Computed values

r²SCAN+U gives MgMnInO$_4$ (space group P4$_1$22, no. 91) (600 K) a median mean free path (MFP) of heat-conducting phonons of 42 nm, a median heat-carrier speed of 3.5 km/s and a median lifetime of heat-carrying phonons of 10 ps.